Simulation summary

Formula	Symmetry	System	Theory	Remark	Result
Ir8Nb2PbMg5	Fmm2, no. 42	near configuration	LDA	doubtful: it includes the strain energy of another functional's geometry	interaction energy of the pair (negative for attraction) 0.728 eV
HgPtCs2Br6	I4/mmm, no. 139	-	HSE12	-	computed smallest direct gap 2.391 eV
La2Be2O5	C2/c, no. 15	N dopant on an O site (N_O) (site 3 of 4), 1 of 20 replaced	BEEF-vdW	-	computed widest gap near the Fermi level 2.900 eV; computed gap between filled and empty levels 0.585 eV
Ga4Rh5Ti(1 1 0) slab	P4/mmm, no. 123	film thickness 8.3 Å	r²SCAN	-	surface energy 1.58 J/m²
Al3Cu2	P-3m1, no. 164	Nb dopant on an Al site (Nb_Al) (11-fold site), 1 of 18 replaced	optB86b-vdW	doubtful: it includes the strain energy of another functional's geometry	substitution energy 0.82 eV
AlZnNO	Pca21, no. 29	-	HSE	-	median energy of the optical transitions 10.59 eV
NiLu(0 1 0) slab	Pnma, no. 62	film thickness 8.0 Å	r2SCAN+rVV10	-	surface energy 1.77 J/m²
Cd3ZnMg4Te8	C2, no. 5	-	HSE	-	density 4.690 g/cm³; mean distance to the nearest neighbour 2.762 Å; lattice constant a 9.127 Å; lattice constant b 12.93 Å; lattice constant c 9.128 Å; β of the conventional cell 90.00 °